Simulation summary

According to r2SCAN meta-GGA, Nb$_{3}$CaSr$_{4}$O$_{12}$ (Im$\bar{3}$m) has an electrons per atom (filled shells, Nb 4d) of 2.7, a band centre from the Fermi level (filled shells, Nb 4d) of -6.72 eV, an electrons per atom (filled shells, O 2p) of 5.1 and a band centre from the Fermi level (filled shells, O 2p) of -5.42 eV.

According to r2SCAN meta-GGA, Ca2RhAuN (P4/mmm) has a states at Fermi level with spin-orbit coupling of 0.35 per eV per atom.

According to r2SCAN meta-GGA, Sc$_{4}$PSe$_{3}$ (Cmmm) has an interband ε2 (0.5 eV) of 21, an interband ε2 (0.75 eV) of 15, an interband ε2 (1 eV) of 21, an interband ε2 (1.25 eV) of 10, an interband ε2 (1.5 eV) of 6.0 and an interband ε2 (2 eV) of 3.6.

At the HSE06 hybrid DFT level, HgCsSbTe$_{3}$ (Cmc2$_{1}$) shows a calculated band gap of 0.73 eV.

According to r2SCAN+U, Mn$_{2}$NiLi$_{2}$O$_{6}$ (Cmce) has a distance to the next valence band of its spin of 0.35 eV.

According to r2SCAN+rVV10, Ba$_{2}$BN$_{2}$Br (R$\bar{3}$m) has an electron effective mass of 0.41 m_e.

According to r2SCAN meta-GGA, Zn$_{2}$AuMg (Pmmn) has a mean Bader basin volume (Mg) of 5.6 Å³, a mean Bader basin volume (Au) of 25.6 Å³ and a mean Bader basin volume (Zn) of 15.9 Å³.

At the r2SCAN meta-GGA level, ReBa$_{2}$KN$_{4}$ (P2$_{1}$) shows an energy above hull of 0.0 meV/atom, a cohesive energy of 4.86 eV/atom, a density of 5.78 g/cm³ and a formation energy with spin-orbit coupling of -0.898 eV/atom.